DFT results

crystal & space group & theory & result \\
\hline
strontium lutetium oxide & Cmcm, #63 & HSE06 & computed band-gap energy 4.70 eV \\
S$_3$O$_7$ & P1, #1 & r2SCAN & atomic volume 17.1 Å³/atom \\
KGdO$_2$ & R$\bar{3}$m, #166 & an estimate of Ce³⁺'s light (r2SCAN+U ΔSCF and a learned potential's force constants, scaled to measurement) & estimated E$_{em}$ (Ce³⁺, 5d→4f) 2.03 eV \\
(CO$_2$)(SO$_2$F$_2$) & Cmm2, #35 & r2SCAN+rVV10 & atomic volume 13.7 Å³/atom \\